First-principles data

1. Ba1 Ca1 Ge4 Ni2 Ru2 in C222: HSE06 volume 19 Å³/atom